## VNi2Ga in contact with 4H-SiC (0001)
r²SCAN with HSE06 band edges results
remark: this method failed its lab check
n-type SBH: 0.79 eV
p-type SBH: 2.35 eV

## P4/mmm PdHg(101) on P21/c As2Se3(010)
r²SCAN+rVV10 results
shortest film–substrate distance: 2.55 angstrom
potential step due to the interface dipole: 0.09 eV

## cubic TaN (100) contact on trigonal BaMg2As2 (10-11)
r²SCAN+rVV10 with HSE06 band edges results
remark: this method failed a lab check: a barrier's change between two metals on one substrate
n-type SBH: 0.24 eV
p-type SBH: 1.33 eV

## Ca2In in contact with InP (100)
r2SCAN results
interfacial energy σ: -1.12 J/m^2

## hexagonal Nb4AlC3 (0001) on α-Mg3Sb2 (10-11)
r²SCAN+rVV10 results
shortest film–substrate distance: 2.80 angstrom
potential step due to the interface dipole: 1.58 eV

## Pnma Co2Si(001) on P3121 Te(10-10)
r²SCAN+rVV10 results
shortest film–substrate distance: 2.41 angstrom
potential step due to the interface dipole: 0.07 eV

## TiIr in contact with AlGaN2 (0001)
r2SCAN results
interfacial energy σ: 0.53 J/m^2

## trigonal Mg(OH)2 (0001) on cubic Fe (110)
r²SCAN+rVV10 results
remark: this method missed its lab check
cross-plane DC dielectric constant of the film: 4.08

## GaAs0.125P0.625Sb0.25–AlxGa1−xAs (x = 0.25) heterointerface on a (110) GaAs substrate
HSE06+SOC results
CBO (Al0.25Ga0.75As relative to GaAs0.125P0.625Sb0.25): -0.157 eV
VBO (GaAs0.125P0.625Sb0.25 relative to Al0.25Ga0.75As): 0.233 eV
calculated Eg(GaAs0.125P0.625Sb0.25): 1.548 eV
calculated Eg(Al0.25Ga0.75As): 1.624 eV

## Pm-3m PdCu3(100) on P63mc CdSe(11-20)
r²SCAN+rVV10 with HSE06 band edges results
remark: this method failed a lab check: a barrier's change between two metals on one substrate
n-type SBH: -0.41 eV
p-type SBH: 1.86 eV

## 1L-MoSe2 contacted by 1T-TaS2
r²SCAN+rVV10 results
unrelaxed W_sep: 0.357 J/m^2
out-of-plane spacing between the 2D layer and the electrode: 3.171 angstrom
contact work function: 5.200 eV
shift of the vacuum level caused by the 2D overlayer: -0.148 eV

## ZrO2–largely disordered PdTi interface, with 7 O/nm² at the interface
r2SCAN results
remark: a learned potential made the glass; this method failed its lab check
effective metal work function: 3.831 eV